Simulation summary

dicobalt hexacarbonyl tert-butylacetylene adsorbed on hydroxylated α-Al2O3(0001), with 15.3 bridging OH per nm², molecularly adsorbed at 0.73 per nm² by r2SCAN+rVV10 -> shortest O-H···O hydrogen bond length, from surface H to acceptor O 2.16 angstrom, largest change in d(Co–Co) from the free to the adsorbed molecule 0.014 angstrom, largest change in Co–C bond distance upon adsorption 0.010 angstrom
atomic Cl adsorbed on β-Si3N4(0001) with 6.0 Si-H and 6.0 NH per nm², adsorbate density 0.67 nm^-2 by r2SCAN+rVV10 (remark: the gap nearly closes, so it's sensitive to the cell and method) -> shortest H-bond distance r(H···Cl), surface N-H donor 2.28 angstrom